Computed values

According to PW6B95-D3(BJ)//ωB97X-D3(BJ), the gas-phase ligand exchange Rh(Me-amd)(CO)2 + BH3 → RhH(CO)2 + BH2N(C(CH3)(NCH3))(CH3) (Me-amd: N,N'-dimethylacetamidinate) (remark: not checked against measurements) has a H(TS) − ΣH(isolated starting reactants) at 298 K for step 2 of 2 on the singlet path of -114.9 kJ/mol.

According to HSE06 on r²SCAN geometries (VASP), Si_In at the (111) intrinsic stacking fault in indium(III) arsenide in F-43m, cubic (net charge +1, measured from its energy in the bulk on whichever side of the polar fault is lower in energy) (remark: not checked against measurements; uncertain by about 0.005 eV from the potential step across the fault) has a site energy ΔE in a hexagonal (h) stacking environment, 0.4 Å from the centre of the planar defect towards the cation-terminated face of 0.023 eV, a site energy at 3.1 Å from the fault center toward the anion face (hexagonal stacking) of 0.051 eV and an E_site at d = 4.0 Å from the fault center (cation-face side, cubic layer) of -0.008 eV.

According to ωB97M-V//ωB97X-D3(BJ), the gas-phase ion-pair formation e⁻ + BMe(OH)2 → BMe(OH)⁺ + OH⁻ + e⁻ (remark: not checked against measurements) has a thermodynamic threshold energy at 0 K of 10.67 eV.

According to r²SCAN+rVV10, the reaction Ni(acac)* + Cl* + Hacac(g) → Ni(acac)2* + HCl(g) at a top Ni atom (originally bonded to 5 Cl) on NiCl2(10-14) surface (surface unit cell of 1.44 nm²) (remark: not checked against measurements) has a ΔE_uptake of the ligand of 0.19 eV.

At the RPA+rSE@PBEsol//r²SCAN+rVV10 level, RuCp2 adsorbed on β-Si3N4(0001) with 6.0 NH2 and 6.0 NH per nm² (non-dissociative adsorption, θ = 0.67 nm⁻²) (remark: not checked against measurements) shows an adsorption energy E_ads (negative = exothermic) of -0.50 eV.

At the r²SCAN+rVV10 level, tetrakis(dimethylamido)hafnium adsorbed on a full inhibitor layer of HCOOH (bound by HCOOH → CHO2* + ½ H2; 7.6 per nm²) on pristine Ru(0001) (1.57 nm² surface unit cell) (remark: not checked against measurements) shows a molecular E_ads, negative for exothermic adsorption of -0.99 eV.

At the transition-state theory on r²SCAN+rVV10 level, the reaction H* + H* → H2(g) (recombinative desorption) at the two atoms of one dimer (Si-H and Ge-H) on otherwise clean Si0.5Ge0.5(001)-2×1, strained to the lattice of Si (−2.0%) (2.36 nm² cell) (remark: this method missed its lab check on barriers; a higher saddle may lie on the way; one random arrangement of the alloy; other bonds change too; the reference surface relaxed to a lower form; the surface rearranged as it relaxed) shows a log10 of the rate constant in s⁻¹ at 400 °C of -1.6, a log10 of the rate constant in s⁻¹ at 600 °C of 1.9, a log10 of the rate constant in s⁻¹ at 800 °C of 4.1 and a log10 of the rate constant in s⁻¹ at 1000 °C of 5.6.

According to HSE06-D3//r²SCAN+rVV10, AlMe2(OiPr) adsorbed on hydroxylated anatase TiO2(001), with 4.7 terminal OH per nm² (non-dissociative adsorption, θ = 0.78 nm⁻²) (remark: not checked against measurements; the real surface's reconstruction is left out; counts from the monomer, though the vapour can be largely dimers) has an adsorption energy E_ads (negative = exothermic) of -2.47 eV.